Simulation summary

Within r²SCAN, La2Pd3CuGe4 [P-4m2] is found to have an abs(C<sub>Q</sub>) for Cu of 1.62 MHz and a position of the highest-frequency peak in the copper NQR spectrum of 0.809 MHz. Y<sub>3</sub>BBi [Pm-3m, cubic] was studied in r²SCAN+rVV10, where its minimum Y–B interatomic distance equals 2.51 Å and its minimum Y–Bi interatomic distance equals 3.55 Å. Within r²SCAN, Sc<sub>9</sub>InAl<sub>2</sub> [P4/mmm, tetragonal] is found to have a saturation magnetic polarisation J<sub>s</sub> of 0.23 T and an electron spin polarisation at ε<sub>F</sub> of 60 %. NaGaSiSe<sub>4</sub> [Cmcm, orthorhombic] was studied in r²SCAN+rVV10, where its ΔH<sub>f</sub> equals -0.76 eV/atom. Ba<sub>4</sub>AgZn [P4/mmm, tetragonal] was studied in r²SCAN+rVV10, where its V/N equals 42.7 Å3/atom. Within r²SCAN, ordered Y<sub>3</sub>CTe<sub>0.5</sub>Se<sub>1.5</sub> [C2/m, monoclinic] is found to have a spectral reflectance R(λ) at 450 nm of 28 %, a spectral reflectance R(λ) at 550 nm of 25 %, a spectral reflectance R(λ) at 633 nm of 26 % and a spectral reflectance R(λ) at 650 nm of 25 %. C<sub>11</sub>H<sub>10</sub>N<sub>2</sub>O<sub>5</sub> [P-1, triclinic] was studied in r²SCAN+rVV10, where its electron band mass equals 5.20 m₀. Within r²SCAN+rVV10, C<sub>12</sub>H<sub>13</sub>NO<sub>2</sub> [P2<sub>1</sub>, monoclinic] is found to have a principal EFG component V<sub>zz</sub> at the N site of -7.85 ×10²¹ V/m², a nitrogen electric field gradient (EFG) asymmetry parameter of 0.18, an abs(C<sub>Q</sub>) for N of 3.88 MHz and a position of the highest-frequency peak in the nitrogen NQR spectrum of 3.08 MHz. ScZrPt<sub>2</sub> [Amm2, orthorhombic] was studied in r²SCAN, where its minimum Sc–Pt interatomic distance equals 2.72 Å and its minimum Zr–Pt interatomic distance equals 2.72 Å. Within r²SCAN, YCu<sub>6</sub>In<sub>6</sub> [Immm, orthorhombic] is found to have an intraband plasma frequency of 5.19 eV, a root-mean-square Fermi velocity of 9.03 ×10⁵ m/s, a ρλ of 17.1 ×10⁻¹⁶ Ω m², a min. plasma freq. of 4.80 eV, a largest principal plasma frequency of 5.82 eV and a product of resistivity and electron mean free path along the most favourable axis of 13.4 ×10⁻¹⁶ Ω m². LaCu<sub>4</sub>In [F-43m, cubic] was studied in HSE06, where its calculated minimum vertical gap between the valence and conduction bands equals 0.65 eV and its calculated band gap including spin-orbit coupling equals 0.31 eV. Bi<sub>2</sub>Se<sub>3</sub> [P2<sub>1</sub>/m, monoclinic] was studied in r²SCAN+rVV10, where its density of states effective mass for electrons equals 0.21 m₀, its effective density of states at the conduction band edge at 300 K equals 2.4e+18 per cm³, its energy separation to the next conduction band equals 0.57 eV, its hole effective mass m<sub>h</sub>* equals 0.99 m₀, its density of states effective mass of holes equals 2.2 m₀ and its effective density of states in the valence band at 300 K equals 8.3e+19 per cm³. When Bi2Se3 (R-3m) is measured, the hole mass is 0.12 m_e. Within r²SCAN, InTiSe<sub>2</sub> [P-6m2, hexagonal] is found to have a ΔH<sub>f</sub> of -0.92 eV/atom. SeS [C2, monoclinic] was studied in r²SCAN+rVV10, where its V/N equals 27.2 Å3/atom. K<sub>4</sub>O(NO<sub>2</sub>)<sub>2</sub> [Ccce, orthorhombic] was studied in r²SCAN, where its energy above the convex hull equals 42 meV/atom, its cohesive energy per atom equals 3.51 eV/atom and its mass density equals 2.11 g/cm^3. Within r²SCAN+rVV10, InS [Immm, orthorhombic] is found to have a principal EFG component V<sub>zz</sub> at the In site of -16.9 ×10²¹ V/m², an indium electric field gradient (EFG) asymmetry parameter of 0.85, an abs(C<sub>Q</sub>) for In of 315 MHz, a position of the highest-frequency peak in the indium NQR spectrum of 49.3 MHz, a principal EFG component V<sub>zz</sub> at the S site of -3.32 ×10²¹ V/m² and a sulfur electric field gradient (EFG) asymmetry parameter of 0.41. LiAsI<sub>4</sub> [C2/c, monoclinic] was studied in r²SCAN+rVV10, where its abs(C<sub>Q</sub>) for As equals 49.3 MHz and its position of the highest-frequency peak in the arsenic NQR spectrum equals 25.5 MHz. LaRu2Zn3 [P6/mmm] was studied in r²SCAN, where its number of electrons in occupied 5d states per La atom equals 2.4, its centroid of the occupied La 5d PDOS (E<sub>F</sub> = 0) equals -2.64 eV, its number of electrons in occupied 4f states per La atom equals 0.2, its centroid of the occupied La 4f PDOS (E<sub>F</sub> = 0) equals -1.69 eV, its number of electrons in occupied 4d states per Ru atom equals 7.7 and its centroid of the occupied Ru 4d PDOS (E<sub>F</sub> = 0) equals -1.91 eV. Within r²SCAN, La<sub>2</sub>CuAu<sub>3</sub>Ge<sub>4</sub> [P-4m2, tetragonal] is found to have a spectral reflectance R(λ) at 450 nm of 52 %, a spectral reflectance R(λ) at 550 nm of 53 %, a spectral reflectance R(λ) at 633 nm of 53 % and a spectral reflectance R(λ) at 650 nm of 53 %. Sr2HfSnO6 [Fm-3m] was studied in r²SCAN, where its minimum Sn–O interatomic distance equals 2.04 Å, its minimum Hf–O interatomic distance equals 2.05 Å and its minimum Sr–O interatomic distance equals 2.89 Å. PdTi2S4 [C2/m] was studied in r²SCAN (remark: metallic, and in good metals electrons carry most of the heat), where its electronic thermal conductivity LσT at 300 K (Wiedemann–Franz) equals 8.8 W/(m K), its B/G equals 2.40, its longitudinal speed of sound equals 5.50 km/s, its transverse elastic wave velocity v<sub>t</sub> equals 2.84 km/s, its average sound velocity equals 3.18 km/s, its θ<sub>D</sub> equals 366 K and its minimum lattice thermal conductivity equals 0.93 W/(m K). Within r²SCAN, RbInH2 [Pnma] is found to have a m<sub>h</sub>* along b of 0.11 m₀, an a-axis hole effective mass of 16 m₀ and a hole effective mass along the c axis of 16 m₀. Bi24V2O41 [P222] was studied in r²SCAN, where its V/N equals 16.2 Å3/atom. Within r²SCAN+rVV10, Cs<sub>3</sub>P<sub>7</sub> [P4<sub>1</sub>, tetragonal] is found to have an energy above the convex hull of 0.0 meV/atom, a cohesive energy per atom of 3.27 eV/atom and a mass density of 3.02 g/cm^3. C<sub>6</sub>H<sub>4</sub>F<sub>2</sub> [P2<sub>1</sub>/c, monoclinic] was studied in r²SCAN+rVV10, where its ΔH<sub>f</sub> equals -0.36 eV/atom. Co<sub>2</sub>Ge [Pnma, orthorhombic] was studied in HSE06, where its calculated band gap E<sub>g</sub> equals 0.00 eV. In experiments on Co2Ge (hexagonal, P63/mmc), the band gap is 0 eV (metallic, no gap). Within r²SCAN+rVV10, C<sub>12</sub>H<sub>2</sub>Cl<sub>2</sub>N<sub>8</sub>O<sub>14</sub> [P2<sub>1</sub>/c, monoclinic] is found to have a minimum C–Cl interatomic distance of 1.69 Å. Within r²SCAN, Zn<sub>4</sub>Al<sub>5</sub> [I4/mmm, tetragonal] is found to have a real part of the dielectric function at 633 nm of -19 and an optical dielectric constant (imaginary part, 633 nm) of 37. Within r²SCAN, Sr3Cu2Ga9 [Immm] is found to have a strontium 4d density of states at the Fermi energy per eV per strontium atom of 0.31, a copper 3d density of states at the Fermi energy per eV per copper atom of 0.084, a gallium 4s density of states at the Fermi energy per eV per gallium atom of 0.058 and a gallium 4p density of states at the Fermi energy per eV per gallium atom of 0.21. Within r²SCAN, LaMn<sub>2</sub>C<sub>2</sub> [Fddd, orthorhombic] is found to have a maximum ρλ over the transport axes of 31.0 ×10⁻¹⁶ Ω m². Hf8N5 [P-4m2] was studied in r²SCAN, where its modulus of rigidity equals 92.2 GPa, its E-modulus equals 242 GPa, its Poisson's ratio σ equals 0.31, its mass density equals 13.4 g/cm^3, its bulk modulus (K) equals 213 GPa and its universal anisotropy factor A<sub>U</sub> equals 0.68. Within r²SCAN + SOC, RaSrTa<sub>2</sub>O<sub>7</sub> [Immm, orthorhombic] is found to have a spin splitting ΔE<sub>VB</sub> of 0.00 meV, a linear-in-k valence-band spin-splitting parameter of 0.00 eV Å, a conduction-band spin splitting Δ<sub>c</sub> of 0.00 meV and a coefficient α of the linear-in-k spin splitting in the conduction band of 0.00 eV Å.